DFT results

compound; space group; case; theory; remark; result
rhodium aluminide; #221; diffusion of interstitial He; RPBE + harmonic transition-state theory on rescaled r²SCAN geometries and vibrations; "not checked against measurements; most of the impurity would be trapped at vacancies, so a measured diffusivity would be lower"; "log10 of the diffusion coefficient in m²/s at 100 °C -11.4; log10 of the diffusion coefficient in m²/s at 400 °C -9.0; log10 of the diffusion coefficient in m²/s at 800 °C -8.0; effective activation energy of diffusivity, −kB d(ln D)/d(1/T), at 400 °C 0.39 eV; log10 of the diffusion pre-exponential factor D0 (m²/s) at 400 °C -6.1"
Ru2Al3; I4/mmm; S migration by the interstitial mechanism, in the slowest direction, along [001]; r²SCAN+rVV10 + harmonic transition-state theory on rescaled r²SCAN geometries and vibrations; "not checked against measurements; most of the impurity would be trapped at vacancies, so a measured diffusivity would be lower"; "log10 of the diffusion coefficient in m²/s at 100 °C -47.5; log10 of the diffusion coefficient in m²/s at 400 °C -28.7; log10 of the diffusion coefficient in m²/s at 800 °C -20.1; effective activation energy of diffusivity, −kB d(ln D)/d(1/T), at 400 °C 3.11 eV; log10 of the diffusion pre-exponential factor D0 (m²/s) at 400 °C -5.5"
titanium disilicide; #70; diffusion of interstitial P, along [100], the direction of fastest diffusion (a ≤ b ≤ c), at the energy minimum P displaces one Si atom and sits on its lattice site; RPBE + harmonic transition-state theory on rescaled r²SCAN geometries and vibrations; "not checked against measurements; the lowest interstitial has a host atom off its site, which may take a high barrier to reach; in the undisturbed crystal it would dissolve less, bind to vacancies more strongly and perhaps move faster; one saddle of the network is mostly a move of host atoms, with an assumed prefactor; an unconverged hop may be higher; most of the impurity would be trapped at vacancies, so a measured diffusivity would be lower"; "log10 of the diffusion coefficient in m²/s at 100 °C -12.8; log10 of the diffusion coefficient in m²/s at 400 °C -10.8; log10 of the diffusion coefficient in m²/s at 800 °C -10.0; effective activation energy of diffusivity, −kB d(ln D)/d(1/T), at 400 °C 0.30 eV"
Ta5N6 (tantalum nitride); #193; diffusion of interstitial C, C on the N site with that atom kicked out in the ground state, along the fastest diffusion direction, in the (001) plane; r²SCAN+rVV10 + harmonic transition-state theory on rescaled r²SCAN geometries and vibrations; "not checked against measurements; the real crystal is probably full of vacancies, unlike this ideal one; most of the impurity would be trapped at vacancies, so a measured diffusivity would be lower"; "log10 of the diffusion coefficient in m²/s at 100 °C -48.7; log10 of the diffusion coefficient in m²/s at 400 °C -29.4; log10 of the diffusion coefficient in m²/s at 800 °C -20.4; effective activation energy of diffusivity, −kB d(ln D)/d(1/T), at 400 °C 3.22 eV; log10 of the diffusion pre-exponential factor D0 (m²/s) at 400 °C -5.2"
single F atom inserted into amorphous W2N; -; without quantum tunnelling, averaged across cells; PBEsol + harmonic transition-state theory on rescaled r²SCAN geometries and vibrations; "not checked against measurements; a cell of the glass isn't fully settled; the settled glass's own saddles weren't calculated, which makes the barrier unsure; a most stable site has a host atom moved to another place, and a lower one may have been missed; leaves out a cell with no converged saddle; for H in metallic glasses such barriers are mostly above the measured ones; a learned potential made the glass; may be off by several orders of magnitude"; "log₁₀ D (D in m²/s) at 25 °C -57.6; log₁₀ D (D in m²/s) at 100 °C -47.4; log₁₀ D (D in m²/s) at 400 °C -29.4"
cubic PtAl₂; Fm3̄m, #225; interstitial chlorine (Clᵢ) diffusion, at rest Cl takes a site of Pt and pushes that atom out; r²SCAN + harmonic transition-state theory; "not checked against measurements; the lowest interstitial has a host atom off its site, which may take a high barrier to reach; in the undisturbed crystal it would dissolve less, bind to vacancies much more strongly and perhaps move faster; an unconverged hop may be higher; reaching this path from the most stable site may cost more"; "log10 of the diffusion coefficient in m²/s at 100 °C -37.5; log10 of the diffusion coefficient in m²/s at 400 °C -24.0; log10 of the diffusion coefficient in m²/s at 800 °C -17.7; effective activation energy of diffusivity, −kB d(ln D)/d(1/T), at 400 °C 2.25 eV; log10 of the diffusion pre-exponential factor D0 (m²/s) at 400 °C -7.1"
dititanium nitride; #136; diffusion of interstitial P, ground state P_N with the N atom pushed out, slow direction lying in (001); RPBE + harmonic transition-state theory on rescaled r²SCAN geometries and vibrations; "not checked against measurements; the lowest interstitial has a host atom off its site, which may take a high barrier to reach; in the undisturbed crystal it would dissolve less, bind to vacancies more strongly and perhaps move faster; one saddle of the network is mostly a move of host atoms, with an assumed prefactor; a lower path may have been missed; reaching this path from the most stable site may cost more"; "log10 of the diffusion coefficient in m²/s at 100 °C -41.5; log10 of the diffusion coefficient in m²/s at 400 °C -26.0; log10 of the diffusion coefficient in m²/s at 800 °C -18.9; effective activation energy of diffusivity, −kB d(ln D)/d(1/T), at 400 °C 2.57 eV; log10 of the diffusion pre-exponential factor D0 (m²/s) at 400 °C -6.8"
zirconium diboride; #191; diffusion of interstitial F, fast-diffusion direction, parallel to the (001) plane; RPBE + harmonic transition-state theory on rescaled r²SCAN geometries and vibrations; "not checked against measurements; most of the impurity would be trapped at vacancies, so a measured diffusivity would be lower"; "log10 of the diffusion coefficient in m²/s at 100 °C -22.0; log10 of the diffusion coefficient in m²/s at 400 °C -15.1; log10 of the diffusion coefficient in m²/s at 800 °C -11.8; effective activation energy of diffusivity, −kB d(ln D)/d(1/T), at 400 °C 1.16 eV; log10 of the diffusion pre-exponential factor D0 (m²/s) at 400 °C -6.4"
single O atom inserted into amorphous Ru70Ta30; -; without quantum tunnelling, averaged across cells; RPBE + harmonic transition-state theory on rescaled r²SCAN geometries and vibrations; "not checked against measurements; the glass itself settled at a site, which makes this unsure; a most stable site has a host atom moved to another place, and a lower one may have been missed; for H in metallic glasses such barriers are mostly above the measured ones; a learned potential made the glass; may be off by several orders of magnitude"; "log₁₀ D (D in m²/s) at 25 °C -38.0; log₁₀ D (D in m²/s) at 100 °C -31.8; log₁₀ D (D in m²/s) at 400 °C -20.6"
TiTaN2 (titanium tantalum nitride); #141; diffusion of interstitial F, along the axis of minimum mobility, little anisotropy; r²SCAN + harmonic transition-state theory; "not checked against measurements; the real crystal is probably full of vacancies, unlike this ideal one; most of the impurity would be trapped at vacancies, so a measured diffusivity would be lower"; "log10 of the diffusion coefficient in m²/s at 100 °C -21.0; log10 of the diffusion coefficient in m²/s at 400 °C -14.7; log10 of the diffusion coefficient in m²/s at 800 °C -11.8; effective activation energy of diffusivity, −kB d(ln D)/d(1/T), at 400 °C 1.03 eV; log10 of the diffusion pre-exponential factor D0 (m²/s) at 400 °C -7.0"
MoP; P-6m2; N migration by the interstitial mechanism, in the slowest direction, along [001]; PBEsol + harmonic transition-state theory on rescaled r²SCAN geometries and vibrations; "not checked against measurements; most of the impurity would be trapped at vacancies, so a measured diffusivity would be lower"; "log10 of the diffusion coefficient in m²/s at 100 °C -36.5; log10 of the diffusion coefficient in m²/s at 400 °C -22.8; log10 of the diffusion coefficient in m²/s at 800 °C -16.4; effective activation energy of diffusivity, −kB d(ln D)/d(1/T), at 400 °C 2.28 eV; log10 of the diffusion pre-exponential factor D0 (m²/s) at 400 °C -5.7"
single He atom inserted into amorphous Ta2N; -; without quantum tunnelling, averaged across cells; RPBE + harmonic transition-state theory on rescaled r²SCAN geometries and vibrations; "not checked against measurements; a cell of the glass isn't fully settled; the settled glass's own saddles weren't calculated, which makes the barrier unsure; mostly host atoms move at a saddle, so the prefactor is poor; a most stable site has a host atom moved to another place, and a lower one may have been missed; one hop may have a higher saddle; for H in metallic glasses such barriers are mostly above the measured ones; a learned potential made the glass; may be off by several orders of magnitude"; "log₁₀ D (D in m²/s) at 25 °C -53.6; log₁₀ D (D in m²/s) at 100 °C -44.1; log₁₀ D (D in m²/s) at 400 °C -27.3"